Computed values

With HSE06, we obtain for CuMoO4 [Cmcm] (+1.6% uniaxial strain along [100]) a net magnetic moment μ of 0.17 μB/atom.
With SCAN, we obtain for HfAuCu4 [F-43m] a near-Fermi-level density of states (DOS, window half-width ≈ 0.2 eV) of 0.492 states/eV per atom.
Calculations on Cd6Se5Te [P-3m1] with HSE06 yield a computed E_gap of 0.00 eV.
Calculations on AlTi2NbN4 [R3m] with r²SCAN yield a volume per atom of 9.5 Å^3/atom.